Q: What does r2SCAN give for Al5Ni2Nb (I4/mmm)?
A: The minimum over directions of the phonon-limited resistivity ρ at room temperature (r2SCAN, with SOC correction if any) is 13.53 uOhm cm.

Q: What does r2SCAN give for Ni2ZrYP2 (P-3m1) (spin-orbit: if heavy)?
A: The minimum over directions of the phonon-limited resistivity ρ at room temperature (r2SCAN, with SOC correction if any) is 21.08 uOhm cm, the r2SCAN electrical resistivity anisotropy ratio (max/min, including any SOC correction) is 2.01, the electrical resistivity due to phonon scattering at 77 K in the Ziman approximation, using r2SCAN with any correction for spin-orbit interaction is 3.17 uOhm cm, the (1/ρ)(dρ/dT) of the phonon-limited resistivity at room temperature in r2SCAN with any SOC correction is 0.376 % per K, the Drude relaxation time at room temperature (r2SCAN, with any spin-orbit correction) is 12.7 fs and the ħω_p (r2SCAN, incl. any SOC correction) is 3.89 eV.

Task: estimate the r2SCAN result for AlRh4Sc3 (R-3m).
Answer: minimum over directions of the phonon-limited resistivity ρ at room temperature (r2SCAN, with SOC correction if any) 10.85 uOhm cm

Q: What does r2SCAN give for Zn6RhCa2 (P-3m1)?
A: The minimum over directions of the phonon-limited resistivity ρ at room temperature (r2SCAN, with SOC correction if any) is 21.86 uOhm cm.

Task: estimate the r2SCAN result for Ti4InN3 (P6_3/mmc).
Answer: minimum over directions of the phonon-limited resistivity ρ at room temperature (r2SCAN, with SOC correction if any) 58.96 uOhm cm

Task: estimate the r2SCAN result for MgY2S3 (P-3m1).
Answer: minimum over directions of the phonon-limited resistivity ρ at room temperature (r2SCAN, with SOC correction if any) 37.89 uOhm cm

Task: estimate the r2SCAN result for Zn9Ni3Zr (C2/m).
Answer: minimum over directions of the phonon-limited resistivity ρ at room temperature (r2SCAN, with SOC correction if any) 24.20 uOhm cm

Task: estimate the r2SCAN result for Ga4NiEr (Cmcm).
Answer: minimum over directions of the phonon-limited resistivity ρ at room temperature (r2SCAN, with SOC correction if any) 15.19 uOhm cm

Q: What does r2SCAN give for Pd6ZrY (P4/mmm)?
A: The minimum over directions of the phonon-limited resistivity ρ at room temperature (r2SCAN, with SOC correction if any) is 5.98 uOhm cm.

Q: What does r2SCAN give for Y2AsBr2 (P-3m1)?
A: The minimum over directions of the phonon-limited resistivity ρ at room temperature (r2SCAN, with SOC correction if any) is 23.60 uOhm cm.

Task: estimate the r2SCAN result for AlScGe (Cmcm).
Answer: minimum over directions of the phonon-limited resistivity ρ at room temperature (r2SCAN, with SOC correction if any) 16.06 uOhm cm

Q: What does r2SCAN give for ErB2C2 (P4/mbm)?
A: The minimum over directions of the phonon-limited resistivity ρ at room temperature (r2SCAN, with SOC correction if any) is 17.24 uOhm cm.

Q: What does r2SCAN give for RhNi2Nd2 (Cmce)?
A: The minimum over directions of the phonon-limited resistivity ρ at room temperature (r2SCAN, with SOC correction if any) is 35.63 uOhm cm.

Q: What does r2SCAN give for LiZr2Rh3 (P-3m1)?
A: The minimum over directions of the phonon-limited resistivity ρ at room temperature (r2SCAN, with SOC correction if any) is 10.20 uOhm cm.

Q: What does r2SCAN give for ZrNbSi (I4/mmm) (spin-orbit: if heavy)?
A: The minimum over directions of the phonon-limited resistivity ρ at room temperature (r2SCAN, with SOC correction if any) is 14.78 uOhm cm, the r2SCAN electrical resistivity anisotropy ratio (max/min, including any SOC correction) is 1.84, the resistivity due to phonon scattering at 77 K, calculated with Ziman's formula is 2.03 uOhm cm, the (1/ρ)(dρ/dT) of the phonon-limited resistivity at room temperature in r2SCAN with any SOC correction is 0.385 % per K, the Drude relaxation time at room temperature (r2SCAN, with any spin-orbit correction) is 13.9 fs and the ħω_p (r2SCAN, incl. any SOC correction) is 4.50 eV.

Task: estimate the r2SCAN result for Al2Ti4CN (P-3m1).
Answer: minimum over directions of the phonon-limited resistivity ρ at room temperature (r2SCAN, with SOC correction if any) 26.42 uOhm cm